{"formula": "CaGeSr", "sg": "Pnma, no. 62", "xc": "r2SCAN meta-GGA", "magnetization M [μB/atom]": 0.00}
{"formula": "Ga3Ge3Ni8Zn2", "sg": "R3, no. 146", "xc": "DFT (PBE)", "magnetization M [μB/atom]": 0.00}